formula & system & theory & remark & result \\
\hline
Si-terminated Mo3Si(110) with one Mo atom 2.4 Å below the surface replaced by Ga & - & r2SCAN+rVV10 on rescaled rev-vdW-DF2 geometries & the same calculation in rev-vdW-DF2 missed its lab check on pure metals & formation energy of substitutional Ga at the Mo site relative to GaH3(g) − 3/2 H2(g) and Mo(s) -0.15 eV; E_seg (vs. equivalent site 4.1 Å deep, negative when this site is preferred) -0.12 eV \\
substitutional Ga at the W site 5.1 Å below the Si-terminated (112) surface of tetragonal WSi2 & - & rev-vdW-DF2 & this method missed its lab check on pure metals & formation energy of substitutional Ga at the W site relative to GaH3(g) − 3/2 H2(g) and W(s) 1.66 eV \\
In substituting for one Si atom 2.1 Å beneath the Ru/Si-terminated (110) surface of CsCl-type RuSi & - & rev-vdW-DF2 & this method missed its lab check on pure metals & formation energy of substitutional In at the Si site relative to InH3(g) − 3/2 H2(g) and Si(s) 0.22 eV; E_seg (vs. equivalent site 4.2 Å deep, negative when this site is preferred) 0.14 eV \\
Si-terminated PtSi(011) surface with one Si atom at 3.1 Å depth replaced by As & axes b < a < c & RPBE on rescaled rev-vdW-DF2 geometries & the same calculation in rev-vdW-DF2 missed its lab check on pure metals & formation energy of substitutional As at the Si site relative to AsH3(g) − 3/2 H2(g) and Si(s) 0.91 eV; E_seg (vs. equivalent site 5.1 Å deep, negative when this site is preferred) 0.12 eV \\
one iodine atom incorporated on the aluminum sublattice of Al3Sc at 4.9 Å below the Al/Sc-terminated (111) face & - & RPBE on rescaled rev-vdW-DF2 geometries & the same calculation in rev-vdW-DF2 missed its lab check on pure metals & substitution energy of I for Al (I referenced to gas-phase HI minus ½ H2, Al to solid Al) 2.58 eV \\
Mo in place of one Ni atom 4.4 Å below the Ni-terminated δ-Ni2Si(100) surface & axes b < a < c & rev-vdW-DF2 & this method missed its lab check on pure metals; the clean slab may be magnetic & incorporation energy of Mo in place of Ni with respect to crystalline Mo and ferromagnetic crystalline Ni 1.05 eV \\
Al-terminated Al3Ta(110) with one Ta atom 4.0 Å below the surface replaced by Mo & - & rev-vdW-DF2 & this method missed its lab check on pure metals & energy to replace one tantalum atom with molybdenum using the elemental solids as reservoirs 0.00 eV \\
Hf substituting for one Cu atom at a depth of 1.0 Å in Al-terminated θ-CuAl2(001) & - & RPBE on rescaled rev-vdW-DF2 geometries & the same calculation in rev-vdW-DF2 missed its lab check on pure metals; a whole plane shifted sideways, so it may depend on the slab's size & energy to replace one copper atom with hafnium using the elemental solids as reservoirs 0.69 eV \\
Ti-site Ga in amorphous Ti42C17N41 & mean over sites & DFT-r2SCAN & not checked against measurements; a learned potential made the glass & substitutional energy with respect to bulk gallium and bulk titanium 3.81 eV \\
S in place of one Co atom 4.3 Å below the Co/Si-terminated CoSi(100) surface & S relaxes off the site & RPBE on rescaled rev-vdW-DF2 geometries & the same calculation in rev-vdW-DF2 missed its lab check on pure metals; the clean slab may be magnetic & substitution energy with S referenced to gas-phase H2S minus H2 and Co to ferromagnetic bulk Co 4.78 eV \\
Si-terminated CoSi2(111) with one Co atom 3.8 Å below the surface replaced by C & - & BEEF-vdW on rescaled rev-vdW-DF2 geometries & the same calculation in rev-vdW-DF2 missed its lab check on pure metals; the thin clean slab is slightly more stable with its upper planes slid & substitutional formation energy (C from CH4(g) − 2 H2(g), Co to ferromagnetic solid Co) 4.34 eV \\
single Si-for-Ni substitution 5.0 Å deep in the Ni/Si-terminated NiSi(010) slab & axes b < a < c & BEEF-vdW on rescaled rev-vdW-DF2 geometries & the same calculation in rev-vdW-DF2 missed its lab check on pure metals & incorporation energy of Si in place of Ni with respect to crystalline Si and ferromagnetic crystalline Ni 2.48 eV \\
Si-terminated IrSi(011) with one Ir atom 0.6 Å below the surface replaced by Ni & axes b < a < c & BEEF-vdW on rescaled rev-vdW-DF2 geometries & the same calculation in rev-vdW-DF2 missed its lab check on pure metals & Ni-for-Ir replacement energy (reference states: ferromagnetic solid for Ni, elemental solid for Ir) 0.06 eV; E_seg (vs. equivalent site 3.5 Å deep, negative when this site is preferred) -0.03 eV \\
Mo-site Cu in amorphous Mo2C & mean over sites & PBEsol on r2SCAN geometries & not checked against measurements; a learned potential made the glass & substitutional energy with respect to bulk copper and bulk molybdenum 0.87 eV \\
single Pt_Si defect 2.5 Å beneath the Si-terminated t-MoSi2(112) surface & - & rev-vdW-DF2 & this method missed its lab check on pure metals & energy to replace one silicon atom with platinum using the elemental solids as reservoirs 1.58 eV; E_seg (vs. equivalent site 4.4 Å deep, negative when this site is preferred) -0.54 eV \\
substitutional C on the Si site 4.6 Å below the Si/Ti-terminated C54-TiSi2(131) surface & axes a < b < c, C relaxes off the site & rev-vdW-DF2 & this method missed its lab check on pure metals & substitutional defect formation energy (μ_C from gaseous CH4 minus 2 H2, μ_Si from bulk solid Si) 4.09 eV \\